TaNi in P4/mmm | WC | basal-plane ρλ 5.546 10⁻¹⁶ Ω m² | ρ × λ parallel to the c axis 6.434 10⁻¹⁶ Ω m²
Au<sub>2</sub>Ge<sub>2</sub>MgSr in No. 164 | GGA-PBEsol | basal-plane ρλ 16.25 10⁻¹⁶ Ω m² | ρ × λ parallel to the c axis 18.88 10⁻¹⁶ Ω m² | VRH Poisson's ratio 0.288 | v<sub>L</sub> (polycrystal) 3.704 km/s | isotropic aggregate V<sub>S</sub> 2.021 km/s | Debye temperature from elastic wave velocities 244.6 K
Ga<sub>3</sub>RuSr in No. 107 | GGA-PBEsol | basal-plane ρλ 12.36 10⁻¹⁶ Ω m² | ρ × λ parallel to the c axis 26.14 10⁻¹⁶ Ω m² | VRH Poisson's ratio 0.327 | v<sub>L</sub> (polycrystal) 3.985 km/s | isotropic aggregate V<sub>S</sub> 2.021 km/s | Debye temperature from elastic wave velocities 248.7 K
Cu<sub>2</sub>IrZn in No. 139 | r²SCAN | basal-plane ρλ 10.71 10⁻¹⁶ Ω m² | ρ × λ parallel to the c axis 9.823 10⁻¹⁶ Ω m²
NiSiTa in No. 216, biaxial ε<sub>∥</sub> = +1%, (001) plane | r²SCAN | basal-plane ρλ 9.501 10⁻¹⁶ Ω m² | ρ × λ parallel to the c axis 9.583 10⁻¹⁶ Ω m² | E<sub>strain</sub> 2.713 meV/atom | mean in-plane normal stress in the tension-positive convention 2.908 GPa
CaGaGeRh<sub>2</sub> in No. 107 | GGA-PBEsol | basal-plane ρλ 16.90 10⁻¹⁶ Ω m² | ρ × λ parallel to the c axis 11.54 10⁻¹⁶ Ω m² | VRH Poisson's ratio 0.302 | v<sub>L</sub> (polycrystal) 4.926 km/s | isotropic aggregate V<sub>S</sub> 2.625 km/s | Debye temperature from elastic wave velocities 335.3 K
EuGe2-type BaSi<sub>2</sub> | r²SCAN | basal-plane ρλ 25.85 10⁻¹⁶ Ω m² | ρ × λ parallel to the c axis 33.58 10⁻¹⁶ Ω m²
SSc in No. 187 | r²SCAN | basal-plane ρλ 8.492 10⁻¹⁶ Ω m² | ρ × λ parallel to the c axis 12.42 10⁻¹⁶ Ω m²
La2AlTe in P4/mmm, on the lattice of La2GaTe | GGA-PBEsol | basal-plane ρλ 22.14 10⁻¹⁶ Ω m² | ρ × λ parallel to the c axis 17.52 10⁻¹⁶ Ω m²
PdPt in No. 194, at the lattice parameters of PtAu | r²SCAN | basal-plane ρλ 4.264 10⁻¹⁶ Ω m² | ρ × λ parallel to the c axis 9.085 10⁻¹⁶ Ω m²
CaPt<sub>2</sub>ScTi in No. 119 | GGA-PBEsol | basal-plane ρλ 16.12 10⁻¹⁶ Ω m² | ρ × λ parallel to the c axis 17.28 10⁻¹⁶ Ω m² | VRH Poisson's ratio 0.373 | v<sub>L</sub> (polycrystal) 4.205 km/s | isotropic aggregate V<sub>S</sub> 1.895 km/s | Debye temperature from elastic wave velocities 231.5 K
Co<sub>2</sub>Si<sub>2</sub>Ta in No. 139 | GGA-PBEsol | basal-plane ρλ 16.10 10⁻¹⁶ Ω m² | ρ × λ parallel to the c axis 7.655 10⁻¹⁶ Ω m² | VRH Poisson's ratio 0.284 | v<sub>L</sub> (polycrystal) 6.398 km/s | isotropic aggregate V<sub>S</sub> 3.513 km/s | Debye temperature from elastic wave velocities 503.9 K